Calculated properties

PBEsol ΔSCF on r2SCAN+rVV10 geometries predicts that a Si atom (bonded to 3 H and N; one of 3 alike) of intact adsorbed trisilylamine on non-crystalline Al2O3 carrying 7.2 fluorine atoms per nm² of surface (adsorbed at an areal density of 0.90/nm²) (remark: not checked against measurements; one small patch, and a learned potential made the glass; the surface is metastable, as it has a lower form) has a ΔBE(Si 2p3/2) vs. Si bonded to 3 H and N in SiH3(NSi2H6)(g) of 0.67 eV.
r2SCAN ΔSCF on r2SCAN+rVV10 geometries predicts that a Si atom (in C5H13OSi; bonded to O and 2 C, and to O of the surface) of the adsorbed product of the step O-SiMe2(NMe2)* + iPrOH → O-SiMe2(OiPr)* + HNMe2 (earlier: SiMe2(NMe2)2 binds at O-H and loses NMe2 as HNMe2) on α-cristobalite SiO2(101) with 4.9 Q³ silanols/nm² (adsorbed at an areal density of 0.61/nm²) (remark: not checked against measurements; the product may have lower forms) has a Si 2p3/2 XPS peak shift in binding energy, referenced to the Si site bonded to 2 N and 2 C in SiMe2(NMe2)2 gas of 1.62 eV, an initial-state part of the Si 2p3/2 shift (relative to Si bonded to 2 N and 2 C in gaseous SiMe2(NMe2)2) of 1.92 eV and a final-state (screening) part of the Si 2p3/2 shift (relative to Si bonded to 2 N and 2 C in gaseous SiMe2(NMe2)2) of -0.30 eV.